(110) surface of ZnF₂, reaction Zn* + 2 F* + 2 Hacac(g) → Zn vacancy + Zn(acac)2(g) + 2 HF(g) at a top Zn atom (originally bonded to 5 F), 1.65 nm² slab cell by rev-vdW-DF2//r2SCAN+rVV10 (remark: r2SCAN+rVV10 missed its lab check on which materials etch) → overall reaction energy per atom removed 2.30 eV